DFT results

vacuum-separated HfO₂ (100) slab containing 6 cation planes and constructed from the antipolar orthorhombic structure (space group Pbca), top and bottom surfaces each with 2 NH₃ added per 26 Å², Miller indices of the 10.0 × 5.2 × 5.0 Å cell; one-shot HSE06 on r²SCAN+rVV10 orbitals and geometries (remark: not checked against measurements; sensitive to the arrangement of H; the k-mesh can miss a band edge); mean ionization potential (IP) of the top and bottom surfaces: 5.53 eV